{"formula": "clean Ta(110)", "case": "reaction MoF6 → MoF5* + F* (dissociative adsorption), 1.23 nm² slab cell", "xc": "r2SCAN+rVV10", "remark": "not checked against measurements; other bonds change too; the path was followed in a higher electronic state", "reaction energy relative to the separated reactants [eV]": -4.22}
{"formula": "Ru(10-10) with a terrace Cl coverage of 1.1 nm⁻²", "case": "etch step *RuOCl + *Cl → RuOCl2(g) (the Ru is an adatom, and takes Cl from the terrace), lateral cell area of 0.92 nm²", "xc": "r2SCAN+rVV10", "remark": "not checked against measurements; r2SCAN+rVV10's magnetism here may be an artefact; the open-shell product is less sure", "energy of reaction with the products at infinite separation [eV]": 7.27, "energy to desorb the gaseous product [eV]": 6.92}
{"formula": "reaction TaCp(NH)* + H* → Ta(NH)* + CpH* on N-terminated ε-TaN(10-11)", "xc": "rev-vdW-DF2", "remark": "this method puts whole depositions too far uphill", "reaction energy at infinite separation of the adsorbed species [eV]": 1.46}
{"formula": "H2O2* → 2 OH* on Cl-precovered Ir(111) (7.8 Cl/nm²)", "case": "simulation cell of 1.03 nm² in the surface plane", "xc": "optB88-vdW//rev-vdW-DF2", "remark": "not checked against measurements; the layer rearranges into a higher form than its reference, and a lower one may exist; the search may have missed a lower arrangement of the layer", "reaction energy at infinite separation of the adsorbed species [eV]": -1.89}
{"formula": "bixbyite In2O3(111) fluorinated to 10.1 F nm⁻²", "case": "etch step *InF3 + *O + HF(g) + H2O(g) → *InF3-F + *O-H + H2O(g) (HF splitting its H-F bond over InF3 and O, with H2O as the proton's relay), at a site with one In that starts bonded to O at 2.09, O at 2.17, O at 2.29, F at 2.11, F at 2.16 and F at 2.24 Å, 1.78 nm² cell", "xc": "RPBE//r2SCAN+rVV10", "remark": "not checked against measurements; a surface atom is also pulled from its site; the surface has many forms, and lower ones may exist", "reaction energy from separated reactants to separated products [eV]": 0.04, "ΔE (separated reactants → adsorbed products) [eV]": -0.36, "E_des of the gaseous product [eV]": 0.40}
{"formula": "reaction Co(tmeda)(C2H4)* → Co(C2H4)* + tmeda* on Co(0001)", "case": "tmeda: tetramethylethylenediamine", "xc": "RPBE//rev-vdW-DF2", "remark": "this method puts whole depositions too far uphill", "reaction energy at infinite separation of the adsorbed species [eV]": 0.15}
{"formula": "AlH(CH3)2_ad → AlH(CH3)_ad + CH3_ad on Cl-precovered Al3Ta(110) (Al-term., 8.6 Cl_ad/nm²)", "case": "simulation cell of 1.4 nm² in the surface plane", "xc": "rev-vdW-DF2", "remark": "this method puts whole depositions too far uphill; the surface itself rearranges; the layer rearranges into a lower form than its reference; an adsorbed state may be short-lived; the layer has a lower arrangement that the search missed; may include a further rebuilding of the surface", "reaction energy at infinite separation of the adsorbed species [eV]": 0.67}
{"formula": "otherwise hydrogen-terminated Ge(001) 2x1 surface", "case": "reaction Br* + H* → HBr(g) (recombinative desorption) at the two atoms of one dimer (Ge-Br and Sn-H), 2.56 nm² slab cell", "xc": "HSE06-D3(BJ)//r2SCAN+rVV10", "remark": "not checked against measurements", "overall reaction energy, products separated [eV]": 1.94, "ΔE_rxn (adsorbed products, before desorption) [eV]": 1.55, "desorption energy of the volatile product [eV]": 0.40}
{"formula": "the reaction cyclo[CH(SiCl)CHCHCHCH]* → cyclo[CH(Si)CHCHCHCH]* + Cl* on Si-terminated Mo5Si3(110)", "xc": "RPBE//rev-vdW-DF2", "remark": "not checked against measurements", "reaction energy at infinite separation of the adsorbed species [eV]": -0.12}
{"formula": "glassy Al3O3N", "case": "reaction Al-N + HCl → Al-Cl + H-N of one molecule with one Al-N bond, search over bonds of this kind, lowest result", "xc": "PBE0-D3(BJ) on r2SCAN+rVV10 geometries", "remark": "the same calculation in r2SCAN+rVV10 missed its lab check on reaction energies; a learned potential made the glass; the search is unsure in glasses with a metal; includes a lasting rearrangement of the glass", "ΔE_r with respect to the isolated gas molecule and the empty glass host (exothermic if < 0) [eV]": -0.38}
{"formula": "reaction Al(C2H5)2(dmap)* → Al(C2H5)(dmap)* + C2H5* on Al/Cu-terminated θ-CuAl2(101)", "case": "dmap: 1-dimethylamino-2-propoxide", "xc": "optB88-vdW//rev-vdW-DF2", "remark": "this method puts whole depositions too far uphill", "reaction energy at infinite separation of the adsorbed species [eV]": -0.34}
{"formula": "the reaction CH3N(CH3)CH2CH2* → N(CH3)2* + C2H4* on Al-terminated Ni2Al3(10-11)", "xc": "r2SCAN+rVV10//rev-vdW-DF2", "remark": "not checked against measurements", "reaction energy at infinite separation of the adsorbed species [eV]": -0.80}